Computed values

1. (110) Pt4RuW5 surface in P4/mmm, no. 123, 7.7 Å film: hybrid DFT (HSE06) density of states within about 0.2 eV of the Fermi level 0.549 states/eV per atom